First-principles data

formula, system, method, oxygen–carbon bond length [Å], oxygen–aluminum bond length [Å], H···A contact length of the accepted hydrogen bond (D = O) [Å], height relative to the topmost heavy atom of the surface before adsorption [Å]
(0001)-oriented crystalline SiO2 (α-quartz) with 9.7 geminal surface hydroxyls per nm², "O atom (bonded to C and Al; accepting an H bond from O) of intact adsorbed AlMe2(OiPr), surface coverage 0.70 nm⁻²", r2SCAN+rVV10, 1.43, 1.78, 1.45, 1.6